We ran r2SCAN on tin at the aluminum position in Ga3AlN4 [Fmm2] (substitution level 1/4) and found that its lattice parameter a is 6.387 Å, its b lattice parameter is 12.77 Å, its cell parameter along the c axis is 9.029 Å, its ⟨dNN⟩ (dopant site, 4-fold coordination) is 2.084 Å and its volume change per atom is 3.389 %.
We ran PBEsol on bismuth at the magnesium position (site 2 of 2) in Mg3HgS4 [Pmn21] (substitution level 1/12) and found that its energy of substitution is 3.79 eV.
When Ga substituting for Ge in Mg2AgGeTe4 [I-42m] (1 in 5) is calculated with PET-OMAD-S (machine-learned potential), the energy of substitution is -1.15 eV.
When the (10-10) surface of Sc4PtNi2Au [R-3m] (3.9 Å film) is calculated with HSE03 (remark: doubtful: it includes the strain energy of another functional's geometry), the surface energy γ is 1.44 J/m^2.
We ran r2SCAN on VRuCoGa (110) [F-43m] (8.2 Å slab) (remark: doubtful) and found that its theoretical bandgap energy is 0.00 eV.
When a (001) film of In2HfO5 (approximately 11 Å thick, indexed in the unit cell of the ordered structure) is calculated with N12-SX, the theoretical bandgap energy is 3.71 eV.
When La4In3 [R-3] is calculated with HSE06, the theoretical bandgap energy is 0.00 eV.
When B2 rhodium aluminide is calculated with PBEsol, the Poisson's ratio νH in the Hill approximation is 0.284, the vL (polycrystal) is 6.586 km/s, the shear sound speed (polycrystalline) is 3.617 km/s and the θD from the mean sound velocity is 508.9 K.
We ran PBEsol on B8 barium oxide (11-20) (7.5 Å slab) and found that its VBM depth below vacuum is 1.94 eV. In the lab, BaO (Fm-3m) shows an ionisation energy of 5 eV (photoemission threshold).
When a neutral chlorine vacancy in CoTcCl6 [P-31m] (cell size N_atoms = 24) is calculated with rVV10, the total spin moment ms of the cell is 5 μ_B and the largest atomic spin magnetic moment is 2.261 μ_B.
We ran optB88-vdW on the (110) surface of HfNbMn2 [Fm-3m] (8.7 Å film) and found that its net magnetization is 0.46 μ_B/atom.
We ran vdW-DF-C09 on a neutral Nb vacancy (site 2 of 2) in Hf2TaNb3C6 [P-3m1] (48-atom cell, from the pure elements) (remark: doubtful: it includes the strain energy of another functional's geometry) and found that its E_f is 5.56 eV.
When VCo4Ga3 [I4/mmm] is calculated with PBEsol, the bulk elastic modulus is 210 GPa.
We ran r2SCAN on Ca3Au2AgIn3 (10-10) [P-62m] (13.7 Å slab) and found that its surface energy γ is 0.92 J/m^2.
We ran HSE06 on a neutral selenium-on-antimony antisite (site 3 of 4) in a sheet of Bi2Sb4SeTe8 (cell size N_atoms = 30) (remark: doubtful: a missing or small moment may come from starting with too little spin, or none) and found that its electron work function is 5.20 eV.
We ran r2SCAN on a neutral tellurium vacancy (site 2 of 5) in a sheet of BiSb3SeTe5 (cell size N_atoms = 20) (remark: doubtful) and found that its VBM depth below vacuum is 4.52 eV.
We ran PET-MAD-S 1.6 (machine-learned potential) on SrPdGa2 [R-3m] and found that its isotropic shear modulus μ (Hill approximation) is 21.84 GPa, its isotropic Young's modulus in the Voigt–Reuss–Hill (VRH) scheme is 58.51 GPa, its c11 is 116.7 GPa, its c12 is 61.71 GPa, its c13 is 31.51 GPa and its c33 is 82.98 GPa.
When BaPdAs (11-20) [P-6m2] (4.3 Å slab) is calculated with rev-vdW-DF2, the theoretical bandgap energy is 0.00 eV.
When Ti2Ir2SiGe [Pmn21] is calculated with PBEsol, the E_form is -0.90 eV/atom.
When a neutral titanium self-interstitial in TiNbC [R3m] (24-site supercell, all Δμ = 0 relative to the elemental phases) is calculated with PBEsol, the E_f is 4.46 eV.
When Rb4K2AsP [C2/m] is calculated with MACE-MPA-0 (machine-learned potential), the shear sound speed (polycrystalline) is 1.676 km/s and the θD from the mean sound velocity is 162.1 K.
When BeMg2Te2Se [Cm] is calculated with r2SCAN, the V/N is 27.6 Å^3/atom.
We ran HSE06 on Y2Cu2GeSn (11-20) [P3m1] (4.4 Å slab) and found that its theoretical Eg^dir is 0.340 eV.
We ran GAM on Ta4NbMo2C7 [Cm] and found that its density of electronic states g(E) within roughly 0.4 eV on either side of the Fermi level is 0.411 states/eV per atom.
When Mg2ZnN2 [C2/m] is calculated with r2SCAN+D3(BJ)-ATM, the V/N is 13.1 Å^3/atom.
We ran r2SCAN on ZrCuSn (010) [Pnma] (6.5 Å slab) and found that its electron work function is 4.20 eV.
When a neutral selenium-on-iron antisite in FeSeO3F [P21/c] (cell size N_atoms = 48) is calculated with LDA+U (remark: not the ground state), the total spin moment ms of the cell is 34 μ_B and the largest atomic spin magnetic moment is 4.176 μ_B.
We ran HISS+SOC on Ge3C2 (110) [Imm2] (11.4 Å slab) (remark: doubtful: this k-mesh is coarse for a metal) and found that its CBM depth below vacuum is 4.32 eV.
When ZrTi4Ir (010) [C2/m] (4.5 Å slab) is calculated with HSE06, the theoretical bandgap energy is 0.00 eV.
When BeCd3S4 [I-42m] is calculated with WC, the theoretical bandgap energy is 1.52 eV.
We ran PET-OMAD-S (machine-learned potential) on a neutral platinum self-interstitial in Ba2Pt6GaGe [R-3m] (30-site supercell, all Δμ = 0 relative to the elemental phases) and found that its E_f is 0.90 eV.
We ran r2SCAN+rVV10 on a sheet of TiCr3Te8 [R-3m] (2-layer slab) and found that its average nearest-neighbor distance ⟨dNN⟩ is 2.718 Å, its vertical distance between the top and bottom atoms is 10.39 Å and its average interlayer distance d is 6.965 Å.